ScPdSn (space group P63mc) by LDA => theoretical Eg 0.00 eV
YbAgSb (space group F-43m) by optB86b-vdW (remark: 4f levels left out) => theoretical Eg 0.00 eV